WC run on monoclinic MgSiO3 (space group C2/m) (remark: doubtful: it includes the strain energy of another functional's geometry) finished: heat of formation = -2.8 eV/atom; vs lab value: MgSiO3 (enstatite, Pbca): formation enthalpy = -1545.6 kJ/mol (298.15 K)
MACE-MPA-0 (machine-learned potential) run on cubic Ba3CdO4 (space group Pm-3m) finished: heat of formation = -2.1 eV/atom
PET-OMAD-S (machine-learned potential) run on orthorhombic ordered Zr0.5Ti0.5Si (space group Pmc2_1) finished: heat of formation = -0.9 eV/atom
RPBE run on PbCd4Se5 (space group Imm2) (remark: doubtful: it includes the strain energy of another functional's geometry) finished: heat of formation = -0.5 eV/atom
DFT (LDA) run on monoclinic ZrVS4 (space group Pc) (remark: doubtful: it includes the strain energy of another functional's geometry) finished: heat of formation = -1.3 eV/atom
DFT-PBEsol run on monoclinic MnReGe2 (space group P2_1) finished: heat of formation = -0.1 eV/atom
DFT-r2SCAN run on monoclinic ordered Sn0.1Si0.4Ge0.5 (space group Cm) (remark: doubtful: it includes the strain energy of another functional's geometry) finished: heat of formation = 0.0 eV/atom
MACE-MPA-0 (machine-learned potential) run on InAl2GaAs3Sb (space group Cm) finished: heat of formation = -0.3 eV/atom